DFT results

At the r2SCAN+rVV10 level, tetragonal Ba2ScGeO3 (P4/nmm) shows a net spin moment of 0.00 μB per atom. At the DFT-r2SCAN level, ZnAl2SiN4 (Pmc21) shows a density of 4.09 g/cm^3, an E_compound − E_competing phases of 7 meV atom⁻¹ and a cohesive energy of the solid of 5.36 eV per atom. According to DFT-r2SCAN, hexagonal Sc2AsS (P63/mmc) has a density of 4.21 g/cm^3, an E_compound − E_competing phases of 35 meV atom⁻¹, a cohesive energy of the solid of 5.31 eV per atom and a DOS at E_F of 0.47 per eV per atom. At the r2SCAN+rVV10 level, trigonal CdAl2S4 (0001) (P-3m1) shows an ionization potential (IP) of 5.31 eV. At the r2SCAN+rVV10 level, SrCa3O2(O2)2 (P4/nmm) shows a density of 3.82 g/cm^3, an E_compound − E_competing phases of 60 meV atom⁻¹ and a cohesive energy of the solid of 5.13 eV per atom. At the r2SCAN+rVV10 level, orthorhombic ThOs2P2 (Pnma) shows a formation energy from the elements of -0.91 eV per atom. At the DFT-r2SCAN level, monoclinic CdSnO2(OH)2 (310) (Cm) (remark: may be polar) shows a surface formation energy of 0.76 J/m2. According to HSE06+TS (on r2SCAN+rVV10's structures), monoclinic Na2H4TeO6 (C2/m) (scheme: MBD-FI, parts: layers) (remark: unreliable with an alkali metal) has an E_exf (HSE06+TS) of 70.4 meV/Å^2. According to r2SCANh, orthorhombic RhNbO4 (Pbcn) has a computed minimum direct energy gap of 1.90 eV, a density of 6.64 g/cm^3 and an E_compound − E_competing phases of 37 meV atom⁻¹. According to DFT-r2SCAN, orthorhombic TiNiB2 (151) (Cmcm) (no spin) has a surface formation energy of 2.89 J/m2. At the DFT-r2SCAN level, cubic Ir2Si (210) (Fm-3m) shows a surface formation energy of 2.31 J/m2. According to DFT-r2SCAN, trigonal CaMg3Pt2Ga2 (P3m1) has a net spin moment of 0.00 μB per atom. According to DFT-r2SCAN, trigonal Lu2UO6 (P-3m1) has a net spin moment of 0.00 μB per atom. According to G0W0 from r2SCAN (with r2SCAN's spin-orbit coupling added), rock-salt MgSe has a minimum vertical band gap from one-shot GW with spin-orbit coupling of 4.16 eV and a computed minimum direct gap minus fundamental gap from G0W0 with spin-orbit coupling of 0.76 eV. According to DFT-r2SCAN, monoclinic Al7BN8 (Cm) has a formation energy from the elements of -1.46 eV per atom. According to r2SCAN+rVV10, orthorhombic YIrTe4 (Pnma) (elements: metals) (remark: another defect is cheaper) has a lowest formation energy of an A_B + B_A antisite defect pair of 2.16 eV.